Hf₂Rh₂Au(100) in P4/mbm, film thickness 7.4 Å | PET-OMat-S (machine-learned potential) | surface energy γ: 1.67 J/m^2
scheelite-type LuVO₄(101), film thickness 4.5 Å | SevenNet-0 (machine-learned potential) | surface energy γ: 0.57 J/m^2